Calculations on a (100)-oriented surface of AgCuGe2La (I-4m2, no. 119) (4.3 Å thick) with r2SCAN+D3(BJ)-ATM+SOC yield an electronic density of states near the Fermi level (within about 0.2 eV) of 0.423 states/eV per atom.
With BEEF-vdW, we obtain for a (100)-oriented surface of Au5Hf (C2/m, no. 12) (4.4 Å thick) (remark: doubtful: it includes the strain energy of another functional's geometry) an E_surf of 0.8 J m-2.
With r2SCAN+SOC, we obtain for a (10-10)-oriented surface of BiCs2F6 (P-3m1, no. 164) (22.4 Å thick) a workfunction of 5.1 eV.
With HSE, we obtain for Al replacing Si (site 4 of 5) in ordered Ge0.125Si0.875 (Pmma, no. 51) (on 1 of 28 sublattice sites) (remark: doubtful: it includes the strain energy of another functional's geometry) a substitutional energy of 1.1 eV.
Calculations on a sheet of CaMgP2Se6 (R3) (3 layers) with r2SCAN+D3(BJ) yield a computed E_gap of 2.5 eV.
With HSE, we obtain for neutral Zn on the Pd site (next to 2 Hf, 4 Pd and 6 Zn) in HfPd6Zn5 (Cmmm, no. 65) (36-atom supercell, referenced to the pure elements) (remark: doubtful: it includes the strain energy of another functional's geometry) a ΔE_f of 1.9 eV.
With HSE, we obtain for AsCSc3 (Cmcm, no. 63) an electronic density of states near the Fermi level (within about 0.4 eV) of 0.470 states/eV per atom.
Calculations on a 2D slab of ordered Zr0.75Ti0.25S2 (R-3m, no. 166) (1 ML) with r2SCAN+rVV10 yield an ionization potential (IP) of 6.6 eV.
Calculations on a (100)-oriented surface of KP (P2_12_12_1, no. 19) (9.0 Å thick) with HISS (remark: doubtful: it includes the strain energy of another functional's geometry) yield an E_surf of 0.5 J m-2.
With GGA-PBEsol, we obtain for As substituting for Ti in LiNbO3-type MgTiO3 (R3c) (1 in 8) (remark: doubtful) a largest atomic spin magnetic moment of 0.068 μ_B.
Calculations on a neutral Pd vacancy (site 2 of 2) in TiPd3 (I4/mmm) (32-atom cell) with r2SCAN+SOC yield an electronic density of states near the Fermi level (within about 0.4 eV) of 0.584 states/eV per atom.
Calculations on Ni replacing Pd in AuInPd2Sc4 (R-3m, no. 166) (on 1 of 8 sublattice sites) with HSE yield a substitutional energy of 1.2 eV.
With r²SCAN, we obtain for Ru replacing Fe (10-fold site) in Fe2Te (P-3m1, no. 164) (on 1 of 16 sublattice sites) (remark: doubtful: it includes the strain energy of another functional's geometry) a substitutional energy of 0.4 eV.
Calculations on a (110)-oriented surface of FeRu2Ta (Fm-3m, no. 225) (4.3 Å thick) with vdW-DF2 yield an electronic density of states near the Fermi level (within about 0.2 eV) of 1.183 states/eV per atom, a spin polarisation in the vicinity of the Fermi level of -0.65 % and a largest atomic spin magnetic moment of 2.962 μ_B.
With rVV10, we obtain for a neutral Se vacancy (site 7 of 9) in Pt5SSe9 (P3m1) (45-atom cell, from the pure elements) a ΔE_f of 1.7 eV.
Calculations on a (111)-oriented surface of CeCs2I6 (Fm-3m, no. 225) (13.6 Å thick) with GGA-PBEsol yield an ionization potential (IP) of 5.8 eV.
With HISS, we obtain for a (010)-oriented surface of Cu2GeO3 (Cc, no. 9) (10.6 Å thick) a computed E_gap of 2.4 eV.
Calculations on Sn replacing Nb in orthorhombic KNbO3 (on 1 of 8 sublattice sites) with r2SCAN+D3(BJ) (remark: doubtful: the moment doesn't fit the electron count, so bands are partly filled on this k-mesh) yield a total magnetic moment per cell of 0.556 μ_B and a largest atomic spin magnetic moment of 0.043 μ_B.
With HISS, we obtain for MgCu2SiSe3Te (Cm) a computed minimum direct band gap of 2.256 eV and a hole effective mass (harmonic mean over directions) of 0.434 mₑ.
With HSEsol, we obtain for a (100)-oriented surface of Ge2V (I4/mmm, no. 139) (4.9 Å thick) a computed E_gap of 0.0 eV.
With HSE, we obtain for the (10-10) surface of Mg5Y (R32) (8.0 Å film) (remark: doubtful: it includes the strain energy of another functional's geometry) an E_surf of 0.8 J m-2.
With r²SCAN, we obtain for MgPd2Ga (P4/mmm) an a-axis length of 4.207 Å and a cell parameter along the c axis of 3.372 Å.
Calculations on a (001)-oriented surface of Nb2O6Sc (P2_1/c, no. 14) (5.7 Å thick) with PBEsol+DMFT yield a largest long-lived d-shell local moment in the paramagnetic state of 0.166 μ_B, a largest instantaneous d-shell magnetic moment of 1.419 μ_B and a mass enhancement m*/m of 1.202.
Calculations on a (110)-oriented surface of Cu2HfSc3 (P4/mmm, no. 123) (4.5 Å thick) with r²SCAN yield an electronic density of states near the Fermi level (within about 0.2 eV) of 1.100 states/eV per atom.